First-principles data

α-cristobalite SiO2(101) with 4.9 single silanols per nm², reaction O-Mo(NtBu)2(NMe2)* + H2O → O-Mo(NtBu)2(OH)* + HNMe2 (co-reactant's ligand exchange; following O-H* + Mo(NtBu)2(NMe2)2 → O-Mo(NtBu)2(NMe2)* + HNMe2; the grafted Mo is bonded to one O of the surface), 1.63 nm² cell
functional: r²SCAN+rVV10
Bader charge of the reacting Mo atom at the transition state: 2.35 e
Bader charge of the reacting N atom at the transition state: -1.18 e

Mo (110), bare, reaction SiMe3(NEt2) → C7H18NSi* + H* (by C-H scission; SiMe3(NEt2) = (diethylamino)trimethylsilane), 1.12 nm² of surface per supercell
functional: r²SCAN+rVV10
Bader charge of the reacting Mo atom at the transition state: 0.21 e
Bader charge of the reacting C atom at the transition state: 0.09 e
Bader charge of the reacting H atom at the transition state: -0.19 e